a free-standing (101) film of 8 cation layers cut from polar orthorhombic (Pca21) Hf0.5Zr0.5O2 (polar axis c, Hf and Zr in alternate planes, with 1 × (O replaced by 2 Cl) on each face per 37 Å² cell) was studied in r2SCAN+rVV10 (remark: not checked against measurements; it may have no barrier to the lower form; only metastable; the k-mesh can miss a band edge), where its electron affinity (EA) based on the bulk conduction band edge, on the face with positive polarisation charge equals 3.23 eV and its bulk-referenced electron affinity (negative polarization face) equals 5.03 eV. Within harmonic transition-state theory on r2SCAN+rVV10//rev-vdW-DF2, the reaction Ru(cod)(CO)3* → Ru(CO)3* + cod* on Ru(0001) precovered with 7.5 NH per nm² (1.59 nm² cell, cod: 1,5-cyclooctadiene) (remark: the same calculation in rev-vdW-DF2 missed its lab check on clean surfaces' barriers; it may split as it lands; the layer has a lower arrangement that the search missed; only an estimate, as no saddle converged; may be too fast, as any rise to the separated fragments isn't counted) is found to have a log10 of the forward rate constant in s⁻¹ at 200 °C of -10.4, a log10 of the forward rate constant in s⁻¹ at 300 °C of -5.7 and a log10 of the forward rate constant in s⁻¹ at 400 °C of -2.5. Within r2SCAN+rVV10, the band of the bend of SiH bonded to Si (mixed with the bend of SiH bonded to three Si; one mode per cell) at the reacting site after the step SiH2Cl* → SiH* + HCl(g) (at two bonded surface atoms (Si-SiH2Cl and Si-H)) on otherwise H-covered Si(110) (1.3 nm² cell) (remark: not checked against measurements; the product may have lower forms) is found to have an out-of-plane IR intensity per cell of 2.8 km/mol. Within r2SCAN + T-matrix and Boltzmann transport, a Ge substitutional on Al (GeAl) in zinc-blende AlSb (q = -1, Ge relaxed into a vacancy–Ge_i-like complex, phonon–electron scattering omitted, n_def = 1 × 10^20 cm^-3) (remark: this method missed its lab check on dopants that give free carriers; the defect's scattering is probably a little low) is found to have an average inverse relaxation time for phonon-defect scattering at 0.5 THz (force-constant change ΔK only) of 0.15 ns⁻¹, an average inverse relaxation time for phonon-defect scattering at 1 THz (force-constant change ΔK only) of 4.9 ns⁻¹, an average inverse relaxation time for phonon-defect scattering at 1.5 THz (force-constant change ΔK only) of 100 ns⁻¹, an average inverse relaxation time for phonon-defect scattering at 2 THz (force-constant change ΔK only) of 91 ns⁻¹ and an average inverse relaxation time for phonon-defect scattering at 3 THz (force-constant change ΔK only) of 80 ns⁻¹. The band of the umbrella of CH3 bonded to Al (one mode per cell) at the reacting site before the step O-AlMe(OiPr)* + H2O → O-Al(OH)(OiPr)* + CH4 (earlier: AlMe2(OiPr) monomer binds at O-H and loses Me as CH4) on a-InGaZnO4 (6.9 OH/nm²) (1.2 nm² per periodic cell) was studied in rev-vdW-DF2 (remark: such values missed their lab check in r2SCAN+rVV10; one small patch, and a learned potential made the glass), where its harm. freq. equals 1182 cm⁻¹. The C-H pair (C(O)–H(i)) in beta-Ga2O3 [C2/m, No. 12] (at the O site with 3 Ga neighbors (average distance 1.91 Å), spin moment 0 μB in the +1 charge state and 1 μB in the 0 charge state, with the +1 charge state in a metastable structure) was studied in DD-r2SCAN (remark: a lower electronic state was found; one charge is never the lowest (negative U); from an extrapolated curve; such values missed their lab check), where its lattice relaxation energy in charge state 0, starting from the relaxed structure of charge state +1 equals 4.15 eV. A surface Hf atom (bonded to 4 O, and to N of the adsorbate; 0.7 Å below the adsorbate-free surface's top heavy atom) beside intact adsorbed SiMe2(NMe2)2 on bare m-HfO2(001) surface (coverage = 0.95/nm2) was studied in r2SCAN+rVV10 (remark: the surface is metastable, as it has a lower form; a bond of the surface opens), where its shortest Hf–O bond equals 1.92 angstrom, its largest bond length d(Hf–O) equals 2.16 angstrom and its d(Hf–N_ads) equals 2.32 angstrom. a shorted capacitor of tetragonal (P4mm) KNbO3 (001) between Ni-ended NiAl(001) electrodes (16 cation planes thick, ending in NbO2 below and KO above, CsCl-type NiAl strained to fit the film, abrupt single-domain model, polarized toward the top interface, reached by spontaneous reversal from the opposite polarity, at the interface that the polarization points toward) was studied in r2SCAN+rVV10 (remark: not checked against measurements), where its distance between the film's outermost cation plane and the first electrode plane equals 2.36 angstrom, its Δz_buckling (first electrode layer) equals 0.34 angstrom, its Q_Bader/A of the electrode's nearer half equals 0.64 e/nm², its mean Bader charge q_Bader of the film's outermost O equals -1.16 e and its maximum height of the film's O atoms above its outermost cation plane equals 0.17 angstrom.